DFT results

Formula; Symmetry; System; Functional; Remark; Result
aqueous oxidation of the Ge-Ge bond of Ge(OH)2-Ge on an edge of a ten-atom cage cut from germanium and capped with H, as on a (100) face (a cluster model of germanium) by HO2⁻; -; with 3 extra water molecules treated explicitly, 1 mol L⁻¹ etchant, oxidation via a multistep mechanism; r2SCAN-D4/SMD//B3LYP-D4; "this method missed its lab check; ωB97M-V's barriers for Ge and SiGe are far above those from measured etch rates"; "Gibbs free energy barrier at 25 °C (largest rise from the reactants or any preceding minimum) 33.9 kJ/mol; decadic logarithm of the Eyring–Polanyi rate per bond in s⁻¹ at 25 °C with etchant at 1 mol dm⁻³ 6.8"
gaseous Sn(N(CH3)2)3(NH2NH); -; -; ωB97X-D3(BJ); -; dipole moment μ 1.48 D
NbSi₂; P6₂22, No. 180; free-standing 2.2 nm thick (0001) film, 10-layer slab at 300 K, current in the [112̄0] direction; RPBE on rescaled r2SCAN geometries; not checked against measurements; "ballistic conductance per unit width for a Fermi level shift of -0.2 eV 10.3 G₀/nm; ballistic conductance per unit width for a Fermi level shift of -0.1 eV 11.0 G₀/nm; ballistic conductance per unit width for a Fermi level shift of +0.1 eV 10.8 G₀/nm; ballistic conductance per unit width for a Fermi level shift of +0.2 eV 9.79 G₀/nm"
neutral hydrolysis of the B–O bond of the borosilicate glass model cluster B(OH)₂–OSi(OH)₃ in water; -; model with 2 extra explicit waters, reacting associatively in pure water; ωB97M-V/SMD//B3LYP-D4; this method missed its lab check; "electronic energy of the reactant complex relative to the isolated reactants -45.3 kJ/mol; electronic energy change from the separated reactants to the first transition state (forming the B-O bond) -26.3 kJ/mol; ΔE_el (separated reactants → INT1 adduct) -27.9 kJ/mol; ΔE(TS2, 3 H transfers) relative to separated reactants 12.9 kJ/mol; electronic energy of the second intermediate (adduct) relative to the isolated reactants 0.9 kJ/mol; third-step (H transfer) transition-state electronic energy relative to the reactants at infinite separation 7.8 kJ/mol"
near-interfacial As vacancy in the HfO₂/GaAs(001) heterostructure (Ga-terminated substrate); -; interface 1 (HfO₂ on the upper cation-terminated (001) face of GaAs), 7.6 Å into GaAs, bonded to 4 Ga; HSE06; "one site in one model; this method missed its lab check"; isotropic Ga-69 hyperfine coupling constant of the atom with the largest spin density, charge state -2 980.2 MHz
In on Al's site near the interface of amorphous Al2O3 on amorphous In3GaZn2O8; -; 2.0 Å into the amorphous Al2O3 from interface 2, at a site bonded to 4 O; HSE06; one site in one model; "total spin moment in charge state 0 0.00 μB; distance from the In atom to its nearest bonded neighbor, O, in the 0 charge state 2.026 Å; IAO atomic charge of In for the defect in charge state 0 1.27 e"
acetic acid vapor adsorbed on unpassivated Re(0001); -; coverage 0.95 per nm², reacted: split into C2H4O (on Re) and O (on Re), 1 C-O bond opened; r2SCAN+rVV10; "this method missed its lab check; other products may be lower"; reactive adsorption energy from the gas (negative if exothermic) -2.06 eV
aqueous [Ga(C3H2O4)3]³⁻; -; "octahedral, singlet, ligand bound by 6 carboxyl O; ligand, in any protonation state: malonate"; B3LYP-D4/C-PCM with no outer waters; -; maximum harmonic vibrational wavenumber 3162 cm^-1
antiparallel bilayer of MgBr2 on SnSe2 with its upper layer shifted 5/12 of the cell's long diagonal from AbC CbA stacking; -; AbC AcB at 1/3, sites lettered bottom first, anions capitalized, common strained lattice; r2SCAN+rVV10; not checked against measurements; "relative stacking energy (AbC AcB set to zero) 6.95 meV per unit cell; distance from the top atomic plane of the lower layer to the bottom atomic plane of the upper layer 3.347 Å; potential step (top vacuum minus bottom vacuum) 108.3 mV"
gas-phase protonolysis TS for WBr₃Cl₂ + HCl → WBr₂Cl₃ + HBr; -; along the doublet reaction coordinate; ωB97X-D3(BJ); -; "absolute value of the imaginary frequency 552 cm^-1; net Hirshfeld charge on the first reactant moiety 0.02 e; net unpaired spin population on the atoms from the first reactant 0.97"
the gas-phase protolysis NbI5 + (CH3)2NNH2 → Nb(CH3N(CH3)NH)I4 + HI; -; -; transition-state theory with Eckart tunneling on PW6B95-D3(BJ)//ωB97X-D3(BJ); "the same calculation in ωB97M-V missed its lab check on rates; part of the path wasn't followed, so the barrier may be higher; overstated, as the saddle lies below the reactants"; "log10 of the bimolecular rate constant in cm³/(molecule·s) at 100 °C (high-pressure limit) -16.0; log10 of the bimolecular rate constant in cm³/(molecule·s) at 200 °C (high-pressure limit) -16.1; log10 of the bimolecular rate constant in cm³/(molecule·s) at 300 °C (high-pressure limit) -16.1; log10 of the bimolecular rate constant in cm³/(molecule·s) at 400 °C (high-pressure limit) -16.0"
diffusion of the O self-interstitial along the (120) twin boundary in monoclinic HfO2; -; in the -2 charge state; PBEsol; "the same calculation in r2SCAN missed its lab check; no finite-size charge correction; may depend on the cell's width"; "in-plane diffusion barrier normal to [001] 1.43 eV; lowest-direction migration energy relative to bulk 0.11 eV"